First-principles data

With HSE06, we obtain for Cd_C in cubic diamond (C) (charge 0, spin 1, about C3v symmetry, nucleus: C with 4 C at 1.52 to 1.55 Å, 2.29 Å from the atom with the most spin, mean of 6 alike) a smallest-magnitude principal value of the ¹³C hyperfine tensor of 13.1 MHz, a middle principal component of the carbon-13 HFC tensor (ordered by magnitude) of 13.2 MHz, a principal ¹³C hyperfine coupling constant of largest magnitude of 20.2 MHz and a core-polarization contribution to the ¹³C isotropic hyperfine coupling constant of -2.10 MHz.

With HSE06, we obtain for a Ga_Si-B_C pair in 4H-SiC (4H polytype, charge -1, spin 1/2, on the hexagonal site of Si and the quasi-cubic site of C, about Cs symmetry, nucleus: C with 3 Si at 1.85 Å and 1 Ga at 1.98 Å, 3.31 Å from the atom with the most spin) a smallest-magnitude principal value of the ¹³C hyperfine tensor of 3.17 MHz, a middle principal component of the carbon-13 HFC tensor (ordered by magnitude) of 3.56 MHz, a principal ¹³C hyperfine coupling constant of largest magnitude of 15.2 MHz and a core-polarization contribution to the ¹³C isotropic hyperfine coupling constant of -3.86 MHz.

With HSE06, we obtain for C on Si's site next to Ge on Si's site in beta-Si3N4 (P63/m) (charge -1, spin 1/2, about C1 symmetry, nucleus: C with 3 N at 1.43 to 1.45 Å, part of the defect and with the most spin) a smallest-magnitude principal value of the ¹³C hyperfine tensor of 85.8 MHz, a middle principal component of the carbon-13 HFC tensor (ordered by magnitude) of 86.4 MHz, a principal ¹³C hyperfine coupling constant of largest magnitude of 311 MHz and a core-polarization contribution to the ¹³C isotropic hyperfine coupling constant of -91.2 MHz.

Calculations on an Y_Al-C_Al pair in alpha-Al₂O₃ (charge +2, spin 1/2, about C1 symmetry, nucleus: C with 3 O at 1.29 to 1.30 Å, part of the defect, 2.99 Å from the atom with the most spin) with HSE06 yield a smallest-magnitude principal value of the ¹³C hyperfine tensor of -0.60 MHz, a middle principal component of the carbon-13 HFC tensor (ordered by magnitude) of -0.70 MHz, a principal ¹³C hyperfine coupling constant of largest magnitude of 1.18 MHz and a core-polarization contribution to the ¹³C isotropic hyperfine coupling constant of -0.01 MHz.